a-Si0.81Zr0.19O2 | r2SCAN meta-GGA (remark: a learned potential made the glass) | low-frequency dielectric constant: 5.522
a-Si0.72Y0.28OxNy (N/(N+O) = 0.67) | r2SCAN meta-GGA (remark: a learned potential made the glass) | low-frequency dielectric constant: 11.601
a-Ge48In11S25Se16 | r2SCAN meta-GGA (remark: a learned potential made the glass) | low-frequency dielectric constant: 22.641
a-Si46Te54 | r2SCAN meta-GGA (remark: a learned potential made the glass) | low-frequency dielectric constant: 11.616
a-B0.42Al0.28Si0.16Ca0.14OxNy (N/(N+O) = 0.11) | r2SCAN meta-GGA (remark: a learned potential made the glass) | low-frequency dielectric constant: 7.015
a-Zn0.79In0.12Ga0.09O1.105 | r2SCAN meta-GGA (remark: a learned potential made the glass) | low-frequency dielectric constant: 12.737
a-Si0.53Ba0.31B0.16OxNy (N/(N+O) = 0.38) | r2SCAN meta-GGA (remark: a learned potential made the glass) | low-frequency dielectric constant: 9.810
a-Al0.45B0.25Ba0.21Si0.09O1.44 | r2SCAN meta-GGA (remark: a learned potential made the glass) | low-frequency dielectric constant: 8.382
amorphous Ge35Te34Se31 | r2SCAN meta-GGA (remark: a learned potential made the glass) | low-frequency dielectric constant: 18.679
melt-quenched amorphous Sn-Ga-W-O (cation ratio Sn:Ga:W = 70:18:12) | r2SCAN meta-GGA (remark: a learned potential made the glass) | low-frequency dielectric constant: 13.358
a-Hf0.55Al0.33Si0.12O1.835 | r2SCAN meta-GGA (remark: a learned potential made the glass) | low-frequency dielectric constant: 13.349
a-La0.43Al0.37Hf0.2O1.6 | r2SCAN meta-GGA (remark: a learned potential made the glass) | low-frequency dielectric constant: 17.920